Simulation summary

formula	space group	system	theory	result	measured
Cd4ZnSTe4	R3m, no. 160	-	r2SCAN+SOC	average volume per atom 31.8 Å^3/atom	-
Na2SiMoN4	I-4, no. 82	+4.5% equibiaxial strain in (001)	vdW-DF-C09	average volume per atom 14.0 Å^3/atom	-
Sc-Rh compound ScRh	P4/mmm, no. 123	-	PET-OMat-S (machine-learned potential)	formation enthalpy -1.00 eV atom⁻¹	ScRh (phase not stated): formation enthalpy -189 kJ/mol (298 K, high temperature calorimetry)
LaNiO2	P4/mmm	-	mBEEF	density of states within about 0.2 eV of the Fermi energy 0.107 states/eV per atom; spin polarization around the Fermi energy 62.28 %	-
21R-carborundum	-	-1% axial strain in the [1-100] direction	DFT-PBEsol	strain energy E_s 1.528 meV per atom; tension-positive uniaxial stress -4.674 GPa	-
Nb2Ru	I4/mcm	-	DFT (LDA)	calculated energy gap 0.00 eV	-
Ca-La-Ga compound CaLaGa4	F-43m, no. 216	-	DFT-PBEsol	density of states within about 0.2 eV of the Fermi energy 0.547 states/eV per atom; arithmetic mean of the Voigt and Reuss shear moduli 33.73 GPa; polycrystalline Young's modulus (Hill) 86.19 GPa; second-order elastic constant C11 111.8 GPa; second-order elastic constant C12 40.99 GPa; second-order elastic constant C44 32.68 GPa	-
PbSn2HgSe4 (lead tin mercury selenide)	Imma, no. 74	ordered, space group Imma, 46% unlike pairs	DFT-r2SCAN	formation enthalpy -0.39 eV atom⁻¹	-
BaSrAgSb	F-43m	-	DFT-HSE06	calculated energy gap 0.41 eV	-
Li2ReCl6	P-31m	on the lattice of Li2ReBr6	DFT-r2SCAN	magnetic moment per atom 0.33 μB per atom	-
Sc-Pt-Ni-Al compound Sc4PtNi2Al	R-3m, no. 166	-0.5% equibiaxial strain in (0001)	SG4	average volume per atom 16.8 Å^3/atom	-
Hf-Cr-Al compound HfCrAl6	P4/mmm, no. 123	-	DFT-PBEsol	average volume per atom 15.5 Å^3/atom	-
Co3Pt2Si5	P4/mmm	-	r2SCAN+rVV10	formation enthalpy -0.21 eV atom⁻¹	-
VPtSe3Te	C2/m, no. 12	-	DFT-PBEsol	calculated energy gap 0.00 eV	-
MnGe3S2Te2	R-3m	-	MACE-MPA-0 (machine-learned potential)	second-order elastic constant C44 32.16 GPa; VRH Poisson's ratio 0.323; longitudinal acoustic velocity (polycrystalline average) 4.038 km/s; transverse sound velocity v_t of the polycrystalline aggregate 2.063 km/s; θ_D from the mean sound velocity 242.4 K	-
Sr2CoGe (strontium cobalt germanide)	R3m, no. 160	-	DFT-r2SCAN	density of states within about 0.2 eV of the Fermi energy 0.967 states/eV per atom; mean carrier speed at the Fermi energy 2.658 10⁵ m/s; VRH Poisson's ratio 0.345	-